{"compound": "gas-phase silylation Ir(Me-amd)(CO)2 + Si2H6 → Ir(SiH3)(CO)2 + SiH3N(C(CH3)(NCH3))(CH3)", "system": "Me-amd: N,N'-dimethylacetamidinate", "method": "ωB97X-D3(BJ)", "Ir–Si internuclear separation for the new bond in the first-listed product [Å]": 2.30, "MBO(Ir–Si) for the new bond in the first product": 1.12, "q_Hirshfeld(Ir) in product 1 [e]": -0.03, "newly formed Si–N bond distance in product 2 [Å]": 1.76, "BO_Mayer(Si–N) of the new bond in product 2": 1.14, "Si Hirshfeld charge (product 2) [e]": 0.32}